Calculations on TiTa5Ge3 [R3] with HISS yield a near-Fermi-level density of states (DOS, window half-width ≈ 0.2 eV) of 0.307 states/eV per atom.
With EAM (force field), we obtain for tetragonal intermetallic CoFe$_{3}$Ni$_{4}$ [P4/mmm, #123] an isotropic shear modulus μ (Hill approximation) of 59.22 GPa, a modulus of elasticity (Hill average) of 156.9 GPa, a c$_{11}$ of 269.9 GPa, a c$_{12}$ of 46.34 GPa, a c$_{13}$ of 131.5 GPa and a c$_{33}$ of 182.5 GPa.
Calculations on Mg3La3Pt2Pd [P-62m] (-0.5% biaxial strain in the (0001) plane) with GGA-PBEsol yield a volume per atom of 23 A^3/atom.
Calculations on cubic intermetallic VWFe$_{4}$ [F$\bar{4}$3m, #216] with GGA-PBEsol yield a magnetic moment per atom of 0.4 μB per atom.
Calculations on AlB2-type TiB$_{2}$ [P6/mmm, #191] with r²SCAN yield a near-Fermi-level density of states (DOS, window half-width ≈ 0.2 eV) of 0.130 states/eV per atom.
Calculations on triclinic intermetallic Ni$_{12}$AlAgCu$_{2}$ [P$\bar{1}$, #2] with r²SCAN yield a longest Ag–X distance (X = first-shell neighbor) of 2.583 Å.
Calculations on monoclinic C6 Cl4 S4 [P2$_{1}$/c, #14] (+2.4% uniaxial strain along [001]) with r²SCAN+D3(BJ) yield a m$_{e}$* of 1.39 m_0.
Calculations on I6In2LaNa [R3] (-4.5% uniaxial strain along [0001], other dimensions held) with HSE (remark: doubtful: two programs disagree under PBEsol) yield a m$_{e}$* of 1.49 m_0.